Simulation summary

crystal, method, remark, result
"R-3m MoB2(10-14) on I41/amd YSi2(101), fit 2", r2SCAN+rVV10, -, work of separation 2.63 J/m²; shortest distance across 2.03 Å; contact potential 1.30 eV
Pb(111) (Fm3̄m)/Tc(0001) (P6₃/mmc) interface, r2SCAN+rVV10, -, work of separation 2.30 J/m²; shortest distance across 2.77 Å; contact potential -1.01 eV
WSi₂(101) (I4/mmm)/La₂O₂Te(101) (I4/mmm) interface, r2SCAN+rVV10, this method failed a lab check: work of separation, work of separation 0.654 J/m²
Zr(0001) (P6₃/mmc)/Mo(110) (Im3̄m) interface, r2SCAN+rVV10, -, work of separation 4.55 J/m²; shortest distance across 2.64 Å; contact potential -0.240 eV
Ni(001) coating on ZnWO₄(010), r2SCAN+rVV10, this method failed a lab check: a work of adhesion's change between two substrates, work of separation 1.33 J/m²; work of adhesion (at most twice the metal's surface energy) 1.33 J/m²; contact angle 123 degrees
P42/mnm TaO2(100) on I41/a CaZnF4(112), r2SCAN+rVV10, this method failed a lab check: work of separation, work of separation 1.52 J/m²
MoSe₂(0001) (P6₃/mmc)/CuInSe₂(101) (I4̄2d) interface, r2SCAN+rVV10, -, work of separation 0.223 J/m²; shortest distance across 3.41 Å; interface dipole -0.00653 eV
R-3m Sr3P2O8(01-12) on P21/c TaON(100), r2SCAN+rVV10, -, work of separation 0.598 J/m²; shortest distance across 2.00 Å; interface dipole -1.20 eV
P-3m1 Hf2N2S(0001) on I41/amd GdVO4(100), r2SCAN+rVV10, -, work of separation 1.20 J/m²; shortest distance across 2.08 Å; interface dipole 0.387 eV
"Cu(111) (Fm3̄m)/Pt(111) (Fm3̄m) interface, lattice match 2", r2SCAN+rVV10, -, work of separation 4.01 J/m²; shortest distance across 2.44 Å; contact potential -0.817 eV
Ta₂Si(101) (I4/mcm)/La₂BiO₂(103) (I4/mmm) interface, r2SCAN+rVV10, -, work of separation 1.89 J/m²; shortest distance across 1.98 Å; contact potential 0.630 eV
Sn(110) (I4₁/amd)/CdSe(101̄0) (P6₃mc) interface, r2SCAN+rVV10, this method failed a lab check: work of separation, work of separation 0.537 J/m²
"KSmS₂(101̄1) (R3̄m)/Si(100) (Fd3̄m) interface, lattice match 4", r2SCAN+rVV10, -, work of separation 1.09 J/m²; shortest distance across 2.21 Å; interface dipole -2.11 eV
ScRh₃(100) (Pm3̄m)/KF(100) (Fm3̄m) interface, r2SCAN+rVV10, this method failed a lab check: work of separation, work of separation 0.884 J/m²
SrS(100) (Fm3̄m)/CaSe(100) (Fm3̄m) interface, r2SCAN+rVV10, -, work of separation 1.10 J/m²; shortest distance across 2.93 Å; interface dipole -0.761 eV
Ag(111) (Fm3̄m)/Ba₂ZrS₄(001) (I4/mmm) interface, r2SCAN+rVV10, this method failed a lab check: work of separation, work of separation 0.843 J/m²
"Sn(100) (I4₁/amd)/BaAg₂(011) (Imma) interface, lattice match 2", r2SCAN+rVV10, -, work of separation 1.13 J/m²; shortest distance across 2.90 Å; contact potential 1.78 eV
"Na(110) (Im3̄m)/MoN(101̄0) (P6₃mc) interface, lattice match 2", r2SCAN+rVV10, -, work of separation 1.29 J/m²; shortest distance across 2.28 Å; contact potential -1.44 eV
BN(0001) (P6₃/mmc)/ZrO₂(111) (Fm3̄m) interface, r2SCAN+rVV10, -, work of separation 0.671 J/m²; shortest distance across 1.51 Å; interface dipole 0.213 eV
F-43m AlP(110) on R-3m Ba3Nb2O8(0001), r2SCAN+rVV10, -, work of separation 0.285 J/m²; shortest distance across 3.34 Å; interface dipole 0.778 eV
Zr(101̄1) (P6₃/mmc)/Nb₄O₅(201) (P4₂/nmc) interface, r2SCAN+rVV10, -, work of separation 3.09 J/m²; shortest distance across 2.03 Å; contact potential 0.0902 eV
"Fm-3m Ag(111) on Pnma LaFeO3(110), fit 3", r2SCAN+rVV10, this method failed a lab check: work of separation, work of separation 0.660 J/m²
P63/mmc Zr(0001) on P63/mmc Zr2InN(0001), r2SCAN+rVV10, -, work of separation 3.95 J/m²; shortest distance across 3.26 Å; contact potential -0.209 eV
P31c Si3N4(10-10) on Pnma Sb2Se3(100), r2SCAN+rVV10, -, work of separation 0.798 J/m²; shortest distance across 2.06 Å; interface dipole -0.213 eV
Cu(100) (Fm3̄m)/Ir₃Si(001) (I4/mcm) interface, r2SCAN+rVV10, -, work of separation 4.83 J/m²; shortest distance across 2.49 Å; contact potential -0.838 eV
"Au(111) (Fm3̄m)/Si₃Ge(210) (P4̄m2) [diamond structure (310)] interface, lattice match 2", r2SCAN+rVV10, this method failed a lab check: work of separation, work of separation 2.22 J/m²
Fm-3m CdO(100) on P63/mmc WSe2(0001), r2SCAN+rVV10, -, work of separation 0.531 J/m²; shortest distance across 3.02 Å; interface dipole 0.0631 eV
Bi₂MgO₆(101) (P4₂/mnm)/TiO₂(101) (P4₂/mnm) interface, r2SCAN+rVV10, -, work of separation 1.56 J/m²; shortest distance across 1.79 Å; interface dipole 0.320 eV
Na(110) (Im3̄m)/Ni₃Ge(110) (Pm3̄m) interface, r2SCAN+rVV10, -, work of separation 1.70 J/m²; shortest distance across 2.74 Å; contact potential -1.41 eV
Ge₃N₄(101̄0) (P31c)/BaSnO₃(110) (Pm3̄m) interface, r2SCAN+rVV10, -, work of separation 1.69 J/m²; shortest distance across 1.83 Å; interface dipole 1.37 eV
NdScO₃(100) (Pnma)/Ge(110) (Fd3̄m) interface, r2SCAN+rVV10, -, work of separation 1.44 J/m²; shortest distance across 1.92 Å; interface dipole -1.50 eV
P-4m2 Ga2AsP(100) [zincblende (110)] on Pmc21 AlGaN2(100) [wurtzite (11-20)], r2SCAN+rVV10, -, work of separation 1.43 J/m²; shortest distance across 1.79 Å; interface dipole 0.250 eV